Computed values

CoMgTe3 (C2/m)
functional: r²SCAN+rVV10
total magnetic moment per atom: 0.00 μ_B/atom

GaMnRh (P3m1)
functional: DFT-r2SCAN
total magnetic moment per atom: 1.36 μ_B/atom

AsFeGaO3Sr2 (P4/nmm)
functional: DFT-r2SCAN
total magnetic moment per atom: 0.00 μ_B/atom

Fe2IrMnO6 (R3)
functional: r²SCAN+U
total magnetic moment per atom: 0.40 μ_B/atom

ordered CrSe0.5S0.5 (P-6m2)
functional: DFT-r2SCAN
remark: the magnetic order is undecided
total magnetic moment per atom: 0.00 μ_B/atom

NSbSc (P4/nmm)
functional: r²SCAN+rVV10
total magnetic moment per atom: 0.00 μ_B/atom

CGeMn3 (Pm-3m)
functional: DFT-r2SCAN
total magnetic moment per atom: 0.00 μ_B/atom

ordered GaAs0.8P0.2 (I-4)
functional: r²SCAN+rVV10
total magnetic moment per atom: 0.00 μ_B/atom

Sc5Si6 (Cmmm)
functional: DFT-r2SCAN
total magnetic moment per atom: 0.00 μ_B/atom

AsF5Sr2Ti2 (P2/c)
functional: r²SCAN+U
total magnetic moment per atom: 0.00 μ_B/atom

O6TiW2 (Pnnm)
functional: r²SCAN+U
total magnetic moment per atom: 0.00 μ_B/atom

copper aluminum disulfide (P-42m)
functional: DFT-r2SCAN
total magnetic moment per atom: 0.00 μ_B/atom

CoSi2Ta (Pnma)
functional: DFT-r2SCAN
remark: the magnetic order is undecided
total magnetic moment per atom: 0.09 μ_B/atom

HfMgZn2 (R3m)
functional: DFT-r2SCAN
remark: the magnetic order is undecided
total magnetic moment per atom: 0.15 μ_B/atom

F2HgO2Te (Cmcm)
functional: DFT-r2SCAN
total magnetic moment per atom: 0.00 μ_B/atom

CaCoCrVSe6 (Cm)
functional: DFT-r2SCAN
remark: the magnetic order is undecided
total magnetic moment per atom: 0.43 μ_B/atom